Calculations on an O atom (bonded to 3 Ga at 1.83 to 2.02 Å) in amorphous-phase Ga2O3 (pristine structure from quench run 6) with HSE06 on r²SCAN geometries (remark: such values missed their lab check; a learned potential made the glass) yield a quadrupole coupling C_Q of ¹⁷O of 5.70 MHz.
Calculations on an O atom (bonded to 3 Ga at 1.84 to 1.86 Å) (the lower in coupling of 2 such) in amorphous gallium zinc oxide with an atomic Ga:Zn ratio of 5:1 (pristine structure from quench run 6) with r2SCAN (remark: such values missed their lab check; a learned potential made the glass) yield a quadrupole coupling C_Q of ¹⁷O of 6.07 MHz and a field-gradient asymmetry η of 0.27.
Calculations on an O atom (bonded to 1 In and 2 Ga at 1.86 to 2.12 Å) in amorphous phase of In-Ga-Zn-O with 2:3:1 cation stoichiometry (pristine structure from quench run 6) with HSE06 on r²SCAN geometries (remark: such values missed their lab check; a learned potential made the glass) yield a quadrupole coupling C_Q of ¹⁷O of 3.24 MHz.
Calculations on an O atom (bonded to 3 Ga; 2.98 Å from the defect) at interstitial H (charge +1; as a hydroxyl; nearest metals Ga at 2.6 Å, Ga at 2.6 Å, Ga at 2.7 Å, Ga at 3.1 Å and In at 3.3 Å) in amorphous indium gallium oxide with an atomic In:Ga ratio of 1:2 with r2SCAN (remark: such values missed their lab check; a learned potential made the glass; includes a lasting rearrangement of the glass) yield a quadrupole coupling C_Q of ¹⁷O of 6.11 MHz and a field-gradient asymmetry η of 0.34.